DFT-r2SCAN predicts that VFeIrNi (Pmmm) (+0.5% biaxial strain in the (001) plane) (remark: doubtful) has a DOS near E_F (about ±0.2 eV) of 0.485 states/eV per atom, an average Fermi velocity of 3.685 10⁵ m/s, an electron spin polarization in an energy window around E_F of -66.80 %, a highest spin magnetic moment among all atomic sites of 2.820 Bohr magnetons, a strain energy per atom of 0.526 meV atom⁻¹ and a mean in-plane normal stress in the tension-positive convention of 1.509 GPa.
DFT-HSE06 gives LaZrN2 (R-3m) a DOS near E_F (about ±0.2 eV) of 0.222 states/eV per atom and an average Fermi velocity of 8.709 10⁵ m/s.
DFT-PBEsol gives UPt₄Cd (F-43m) (remark: not the ground state) a DOS near E_F (about ±0.2 eV) of 1.587 states/eV per atom, an electron spin polarization in an energy window around E_F of 60.04 %, a highest spin magnetic moment among all atomic sites of 1.626 Bohr magnetons, a Voigt–Reuss–Hill shear modulus of 90.48 GPa, a Hill-averaged Young's modulus of 235.7 GPa and an elastic stiffness constant C11 of 287.3 GPa.
DFT-r2SCAN gives Rh₅Pt₃ (I-4m2) a DOS near E_F (about ±0.2 eV) of 1.577 states/eV per atom.
DFT (LDA) gives Ti3NiS6 (R-3) (+1.6% biaxial strain in the (0001) plane) a DOS near E_F (about ±0.2 eV) of 0.384 states/eV per atom.
DFT-PBEsol gives Ca₃Cu₂O₅ (Immm) ((010)-plane biaxial strain: +0.5%) a DOS near E_F (about ±0.2 eV) of 0.234 states/eV per atom, a strain energy per atom of 0.296 meV atom⁻¹ and a mean in-plane normal stress in the tension-positive convention of 1.127 GPa.
DFT-PBEsol predicts that CrRu3 (Pm-3m) (on the lattice of CrCo3) has a DOS near E_F (about ±0.2 eV) of 0.822 states/eV per atom, an average Fermi velocity of 5.789 10⁵ m/s, a Voigt–Reuss–Hill shear modulus of 355.8 GPa, a Hill-averaged Young's modulus of 941.5 GPa, an elastic stiffness constant C11 of 1161 GPa and an elastic stiffness constant C12 of 750.7 GPa.
rev-vdW-DF2 gives GeSe₃ (P2₁/m) ((001)-plane biaxial strain: -0.8%) a DOS near E_F (about ±0.2 eV) of 0.104 states/eV per atom, a strain energy per atom of 0.660 meV atom⁻¹ and a mean in-plane normal stress in the tension-positive convention of -0.488 GPa.
MS-PBEl gives Y₂Au₃Si (Pmm2) ((100)-plane biaxial strain: +0.5%) a DOS near E_F (about ±0.2 eV) of 0.420 states/eV per atom.
DFT-PBEsol gives IrCuZnGa (I-4m2) (+2.4% biaxial strain in the (001) plane) a DOS near E_F (about ±0.2 eV) of 0.342 states/eV per atom, an average Fermi velocity of 7.065 10⁵ m/s, a strain energy per atom of 5.932 meV atom⁻¹ and a mean in-plane normal stress in the tension-positive convention of 2.688 GPa.
rVV10+SOC predicts that VPt₂SSe₅ (P3m1) has a DOS near E_F (about ±0.2 eV) of 0.409 states/eV per atom, a highest spin magnetic moment among all atomic sites of 1.469 Bohr magnetons and a magnitude of the largest atomic orbital magnetic moment of 0.055 Bohr magnetons.
HISS gives Zn4PbTe5 (R-3m) a DOS near E_F (about ±0.2 eV) of 0.145 states/eV per atom.
TM predicts that ScMnPt₂ (P4/mmm) ((001)-plane biaxial strain: -2.4%) has a DOS near E_F (about ±0.2 eV) of 0.368 states/eV per atom, an average Fermi velocity of 4.813 10⁵ m/s, an electron spin polarization in an energy window around E_F of -74.39 % and a highest spin magnetic moment among all atomic sites of 3.569 Bohr magnetons.
HISS predicts that ordered Ca₂IrRhAl₀.₅Ga₀.₅ (C2) has a DOS near E_F (about ±0.2 eV) of 0.284 states/eV per atom.
WC predicts that CuZrP2 (P4/nmm) (at 6 GPa) has a DOS near E_F (about ±0.2 eV) of 0.325 states/eV per atom.
r²SCAN+rVV10 gives NbMnRuGa (F-43m) (-3% biaxial strain in the (001) plane) a DOS near E_F (about ±0.2 eV) of 0.631 states/eV per atom, an average Fermi velocity of 2.133 10⁵ m/s, an electron spin polarization in an energy window around E_F of -90.21 %, a highest spin magnetic moment among all atomic sites of 1.286 Bohr magnetons, a strain energy per atom of 18.78 meV atom⁻¹ and a mean in-plane normal stress in the tension-positive convention of -7.565 GPa.